First-principles data

The reaction N-H* + RuCpEt(CO)2 → N-RuEt(CO)2* + CpH (RuCpEt(CO)2 = dicarbonyl(cyclopentadienyl)(ethyl)ruthenium) on amorphous Si3N4 with 4.3 NH2 and 4.3 NH per nm² (1.16 nm² cell, gas at 10 Pa) was studied in transition-state theory on optB88-vdW//r2SCAN+rVV10 (remark: r2SCAN+rVV10 missed its lab check on sticking probabilities; a higher saddle may lie on the way; its edge-sharing tetrahedra may be unusually reactive; one patch of a glass that a learned potential made; the slab has a lower form), where its log10 of the net rate per site in s⁻¹, ignoring competing reactions (150 °C) equals -8.5, its log10 of the net rate per site in s⁻¹, ignoring competing reactions (250 °C) equals -7.2, its log10 of the net rate per site in s⁻¹, ignoring competing reactions (350 °C) equals -6.3 and its log10 of the net rate per site in s⁻¹, ignoring competing reactions (450 °C) equals -5.7.